Computed values

clean NiSi(010) slab (Miller indices referred to the Pnma cell with b shortest), surface Si atom (bonded to 4 Ni and Si, and to N of the adsorbate; 0.1 Å above the adsorbate-free surface's top heavy atom; one of 2 alike) beside reacted Ta(NMe2)5 (split into C8H24N4Ta (on Ni and Si) and C2H6N (on Ni and Si)), at a coverage of 0.44/nm² / PBEsol ΔSCF on r²SCAN+rVV10 geometries (remark: its lab check passed, but had no case like this; the thin slab distorts; the surface is metastable, as it has a lower form; other products may be lower) / core-level Si 2p3/2 binding energy (from the Fermi level, calibrated to one measured line): 100.05 eV / core-level Si 2p3/2 binding-energy shift (relative to the substrate's own line): 0.29 eV
GaAs(110) fully covered with Ga-OH and As-H groups (one OH per top Ga, one H per top As), Si atom (in SiH3; bonded to 3 H, and to O of the surface) of the adsorbed product of the step O-H* + SiH3(NiPr2) → O-SiH3* + HNiPr2, at a coverage of 0.74/nm² / HSE06 ΔSCF on r²SCAN+rVV10 geometries (remark: its lab check passed, but had no case like this; the surface is metastable, as it has a lower form; the product may have lower forms) / core-level Si 2p3/2 binding energy (from the vacuum level of the adsorbate-free surface, calibrated to one measured line): 105.85 eV
dehydrated a-SiO$_{2}$ surface carrying free OH groups (1.4 per nm²) alongside strained, exposed Si atoms, surface Si atom (bonded to 4 O, and to N of the adsorbate; 1.5 Å below the adsorbate-free surface's top heavy atom) beside intact adsorbed SiH2(NEt2)2, at a coverage of 0.69/nm² / HSE06 ΔSCF on r²SCAN+rVV10 geometries (remark: its lab check passed, but had no case like this; one small patch, and a learned potential made the glass; the surface is metastable, as it has a lower form; at best metastable, as a reacted form is lower) / core-level Si 2p3/2 binding energy (from the vacuum level of the adsorbate-free surface, calibrated to one measured line): 109.10 eV / core-level Si 2p3/2 binding-energy shift (relative to the substrate's own line): 0.25 eV
bare (10$\bar{1}$0) β-Si$_{3}$N$_{4}$, surface Si atom (bonded to 3 N, and to Cl of the adsorbate; 0.4 Å above the adsorbate-free surface's top heavy atom; Si-N 1.69 to 1.76 Å, Si-adsorbate Cl 2.04 Å; one of 2 alike) beside reacted ZrCl4 (split into Cl2Zr (on N and Si) and 2 × Cl (on Si)), at a coverage of 0.76/nm² / r²SCAN ΔSCF on r²SCAN+rVV10 geometries (remark: its lab check passed, but had no case like this; other products may be lower) / core-level Si 2p3/2 binding energy (from the vacuum level of the adsorbate-free surface, calibrated to one measured line): 107.99 eV / core-level Si 2p3/2 binding-energy shift (relative to the substrate's own line): 0.60 eV / initial-state part of the Si 2p3/2 shift (relative to the substrate's own line): 0.51 eV / final-state (screening) part of the Si 2p3/2 shift (relative to the substrate's own line): 0.09 eV
clean C54 TiSi$_{2}$(001) surface, surface Si atom (bonded to 4 Ti and Si, and to Ru of the adsorbate; level with the adsorbate-free surface's top heavy atom) beside intact adsorbed RuCp2, at a coverage of 0.64/nm² / PBEsol ΔSCF on r²SCAN+rVV10 geometries (remark: its lab check passed, but had no case like this; the thin slab distorts; the surface is metastable, as it has a lower form; partly dissociated, with a bond stretched by over 18%; a bond of the surface opens) / core-level Si 2p3/2 binding energy (from the Fermi level, calibrated to one measured line): 99.21 eV / core-level Si 2p3/2 binding-energy shift (relative to the substrate's own line): 0.05 eV
F-terminated Si(111) (one F per top-layer Si atom), surface Si atom (bonded to 3 Si, and to Cl of the adsorbate; 1.6 Å below the adsorbate-free surface's top heavy atom) beside reacted AlMe2Cl (turned into C2H6AlClF (with F from the slab, on Si)), at a coverage of 0.87/nm² / PBEsol ΔSCF on r²SCAN+rVV10 geometries (remark: its lab check passed, but had no case like this; an idealized termination; other products may be lower) / core-level Si 2p3/2 binding energy (from the vacuum level of the adsorbate-free surface, calibrated to one measured line): 106.88 eV / core-level Si 2p3/2 binding-energy shift (relative to the substrate's own line): 0.82 eV
bare anatase TiO2(101), Si atom (bonded to 2 H and 2 Cl) of intact adsorbed SiH2Cl2, coverage 0.86 per nm² / r²SCAN ΔSCF on r²SCAN+rVV10 geometries (remark: its lab check passed, but had no case like this; at best metastable, as a reacted form is lower) / core-level Si 2p3/2 binding energy (from the vacuum level of the adsorbate-free surface, calibrated to one measured line): 108.38 eV
bare 4H-SiC(11-20), surface Si atom (bonded to 3 C, and to O of the adsorbate; level with the adsorbate-free surface's top heavy atom) beside reacted EtOH (split into C2H5O (on Si) and H (on C)), coverage 0.93 per nm² / r²SCAN ΔSCF on r²SCAN+rVV10 geometries (remark: other products may be lower) / core-level Si 2p3/2 binding energy (from the vacuum level of the adsorbate-free surface, calibrated to one measured line): 105.34 eV / core-level Si 2p3/2 binding-energy shift (relative to the substrate's own line): -0.19 eV / initial-state part of the Si 2p3/2 shift (relative to the substrate's own line): -0.55 eV / final-state (screening) part of the Si 2p3/2 shift (relative to the substrate's own line): 0.36 eV
(100) surface of Si$_{0.5}$Ge$_{0.5}$ with each dimer capped by OH at silicon and H at germanium, the groups alternating sides along the row, surface Si atom (bonded to O, Si and Ge, and to Cl of the adsorbate; 1.5 Å below the adsorbate-free surface's top heavy atom) beside reacted Cl2 (split into Cl (on Ge) and Cl (on Si)), at a coverage of 0.82/nm² / HSE06 ΔSCF on r²SCAN+rVV10 geometries (remark: one random arrangement of the alloy; other products may be lower) / core-level Si 2p3/2 binding energy (from the vacuum level of the adsorbate-free surface, calibrated to one measured line): 105.45 eV / core-level Si 2p3/2 binding-energy shift (relative to the substrate's own line): 1.71 eV
uncovered (111) face of CoSi$_{2}$ with a terminal silicon–cobalt–silicon trilayer, surface Si atom (bonded to 4 Co, and to Hf of the adsorbate; 1.5 Å below the adsorbate-free surface's top heavy atom) beside intact adsorbed HfCp(NMe2)3, at a coverage of 0.91/nm² / PBEsol ΔSCF on r²SCAN+rVV10 geometries (remark: its lab check passed, but had no case like this; partly dissociated, with a bond stretched by over 18%) / core-level Si 2p3/2 binding energy (from the Fermi level, calibrated to one measured line): 99.54 eV / core-level Si 2p3/2 binding-energy shift (relative to the substrate's own line): -0.04 eV
clean AlN(10$\bar{1}$0) slab, Si atom (in Cl4Si2; bonded to 2 Cl and Si, and to N of the surface; one of 2 alike) of reacted Si2Cl6 (split into Cl4Si2 (on Al and N) and 2 × Cl (on Al)), at a coverage of 1.08/nm² / HSE06 ΔSCF on r²SCAN+rVV10 geometries (remark: its lab check passed, but had no case like this; other products may be lower) / core-level Si 2p3/2 binding energy (from the vacuum level of the adsorbate-free surface, calibrated to one measured line): 107.61 eV
hydroxyl-terminated α-Al$_{2}$O$_{3}$(0001) at a bridging OH coverage of 15.3 nm⁻², Si atom (in a molecule with no bond to the surface; bonded to 3 O and C) of intact adsorbed (3-aminopropyl)triethoxysilane, at a coverage of 0.73/nm² / HSE06 ΔSCF on r²SCAN+rVV10 geometries (remark: its lab check passed, but had no case like this) / core-level Si 2p3/2 binding energy (from the vacuum level of the adsorbate-free surface, calibrated to one measured line): 106.72 eV